Compound  Space group  Functional  Result
monoclinic Ca₃PbBr₆Cl₂  C2/m  r²SCAN+rVV10  average Bader volume of Ca 13.8 Å3; average Bader volume of Pb 24.5 Å3; average Bader volume of Br 40.0 Å3; average Bader volume of Cl 35.6 Å3
orthorhombic Sc₃Rh₂Ga₉  Immm  r²SCAN  average Bader volume of Sc 11.8 Å3; average Bader volume of Rh 19.2 Å3; average Bader volume of Ga 17.2 Å3